First-principles data

- gaseous MoCl5(thf)⁻, triplet, anion of: pentachloro(tetrahydrofuran)molybdenum: ωB97X-D3(BJ) largest Cl-Mo-O angle 180 degrees